First-principles data

Ti3CN2 (Cmmm) by r2SCAN meta-GGA -> atomic volume 9.7 Å3/atom
MnCo2ZnF8 (Pm) by SevenNet-0 (machine-learned potential) -> atomic volume 12.6 Å3/atom